Computed values

compound, space group, method, calculated min. direct gap (incl. SOC) [eV]
triclinic Au3ScO6, P-1, DFT (r2SCAN), 1.26
BaSr2Sb2, P-3m1, r2SCAN+rVV10, 1.75
Bi4Nb2O11, P-1, DFT (r2SCAN), 2.67
tetragonal Ag2HgGeS4, I-42m, DFT (r2SCAN), 0.52
orthorhombic Sc3TaO7, C2221, DFT (r2SCAN), 4.07
triclinic Y3AuO6, P-1, DFT (r2SCAN), 2.45
Ba3SrBiO6, R-3, DFT (r2SCAN), 1.12
orthorhombic thallic phosphate (TlPO4), Cmcm, DFT (r2SCAN), 1.75
KPb2I5, I4/mcm, r2SCAN+rVV10, 1.79
orthorhombic Mg3Ta2O8, Cmce, DFT (r2SCAN), 5.38
hexagonal WMo2Te6, P-6m2, r2SCAN+rVV10, 0.75
monoclinic tin oxalate (SnC2O4), C2/c, r2SCAN+rVV10, 2.84